Calculated properties

DFT-HSE06 gives a C substitutional on N (next to 4 Sc and 2 Y) in N3 Sc2 Y1 (space group Pmmn, no. 59) (doped with 4.17% carbon) (remark: doubtful: the run may have ended in a false, metastable or unconverged electronic or spin state) a calculated widest DOS gap near the Fermi level EF of 0.557 eV, a calculated energy gap between occupied and unoccupied states of 0.000 eV, a total magnetic moment per cell of 0.250 μ_B and a largest atomic spin magnetic moment of 0.080 μ_B.

DFT-PBEsol predicts that a P substitutional on S (site 5 of 5) in B2 S5 Sr2 (space group P1, no. 1) (1 of 20 replaced) (remark: doubtful) has a calculated widest DOS gap near the Fermi level EF of 1.259 eV.